DFT results

Calculations on Mg6CoO8 (Fm-3m) with r2SCAN+U yield a quadrupole coupling size (Co) of 158 MHz and a highest NQR line (Co) of 33.9 MHz. With r²SCAN, we obtain for NaEuS2 (R-3m) a quadrupole coupling size (S) of 2.27 MHz and a highest NQR line (S) of 1.13 MHz. With r²SCAN, we obtain for Sc2Co5InSi2 (P4/mbm) a quadrupole coupling size (In) of 90.5 MHz, a highest NQR line (In) of 14.9 MHz, a field gradient Vzz (Si) of 0.83 ×10²¹ V/m² and a field gradient's asymmetry (Si) of 0.50. Calculations on Ag3ThBr2Cl6 (C2/m) with r2SCAN+rVV10 yield a quadrupole coupling size (Br) of 234 MHz and a highest NQR line (Br) of 130 MHz. With r²SCAN, we obtain for TiMo2Ge6 (C222) a quadrupole coupling size (Mo) of 0.608 MHz and a highest NQR line (Mo) of 0.162 MHz. With r2SCAN+rVV10, we obtain for Y4GeAsTe2 (P2/m) a quadrupole coupling size (As) of 7.61 MHz and a highest NQR line (As) of 4.29 MHz. Calculations on Ba2ZnN (Pnma) with r2SCAN+rVV10 yield a quadrupole coupling size (N) of 0.680 MHz and a highest NQR line (N) of 0.669 MHz. With r²SCAN, we obtain for BaAl4As2O12 (I4/m) a quadrupole coupling size (Al) of 1.90 MHz, a highest NQR line (Al) of 0.510 MHz, a field gradient Vzz (As) of 1.07 ×10²¹ V/m², a field gradient's asymmetry (As) of 0.78, a quadrupole coupling size (As) of 8.06 MHz and a highest NQR line (As) of 4.42 MHz. With r2SCAN+rVV10, we obtain for Fr5AgPoO2 (P4/mmm) a quadrupole coupling size (O) of 5.53 MHz and a highest NQR line (O) of 1.66 MHz. With r²SCAN, we obtain for HfTiZnGa (I-4m2) a quadrupole coupling size (Ti) of 17.1 MHz, a highest NQR line (Ti) of 3.65 MHz, a field gradient Vzz (Zn) of -5.24 ×10²¹ V/m², a field gradient's asymmetry (Zn) of 0.04, a quadrupole coupling size (Zn) of 15.5 MHz and a highest NQR line (Zn) of 4.63 MHz. Calculations on BaCaCuGe3 (Fmmm) with r²SCAN yield a quadrupole coupling size (Ca) of 0.497 MHz, a highest NQR line (Ca) of 0.104 MHz, a field gradient Vzz (Cu) of 4.84 ×10²¹ V/m², a field gradient's asymmetry (Cu) of 0.01, a quadrupole coupling size (Cu) of 25.7 MHz and a highest NQR line (Cu) of 12.9 MHz. With r²SCAN, we obtain for NaGeTeO5 (C2/c) a quadrupole coupling size (Ge) of 9.97 MHz, a highest NQR line (Ge) of 1.55 MHz, a field gradient Vzz (Te) of 6.81 ×10²¹ V/m² and a field gradient's asymmetry (Te) of 0.80.